Th3P4-type La3Te4 / derived from the RPA on formation and cohesion (on r2SCAN's orbitals) / energy of formation of the compound per atom of tellurium at the RPA level: -2.98 eV
NiAs-type ScTe (P63/mmc) / derived from the RPA on formation and cohesion (on r2SCAN's orbitals) / energy of formation of the compound per atom of tellurium at the RPA level: -2.57 eV